- CoNi5S8 [F-43m]: HSE06 density of electronic states g(E) within roughly 0.4 eV on either side of the Fermi level 0.288 states/eV per atom
- Ti2BrI5 [Amm2], S substituting for I (site 2 of 3), 1 in 20: r2SCAN+D3(BJ) (remark: doubtful: the cells may differ in a second way, such as a distortion that only some of them made, so their differences needn't come from the stated change) substitution energy E_sub -0.44 eV